DFT results

According to r2SCAN, the (010) MgHgZnS₃ surface (Imm2) (8.0 Å film) has an ionization energy of 5.99 eV.